{"compound": "triclinic MnAu2(CN)8·8H2O", "space_group": "#2", "method": "HSE06", "theoretical VBM–CBM gap [eV]": 3.6}
{"compound": "monoclinic Y2MoO6", "method": "HSE06", "theoretical VBM–CBM gap [eV]": 3.4}